Computed values

According to OFR2, SnCaBr$_4$ [C2/m, monoclinic] has a m$_h$* (harmonic average over directions) of 0.786 m0. At the DFT-r2SCAN level, In2GaAlSb4 [P-4m2] shows a m$_h$* (harmonic average over directions) of 0.074 m0, a Hill-averaged shear modulus G$_H$ of 27.14 GPa, a VRH Young's modulus of 68.72 GPa, a single-crystal elastic constant C11 of 89.92 GPa and a single-crystal elastic constant C12 of 20.30 GPa. At the DFT (LDA) level, Mg$_5$SSe$_4$ [Immm, orthorhombic] shows a m$_h$* (harmonic average over directions) of 0.576 m0. According to DFT-r2SCAN, CuLiNaPS$_4$ [I-4, tetragonal] (remark: doubtful) has a m$_h$* (harmonic average over directions) of 1.682 m0.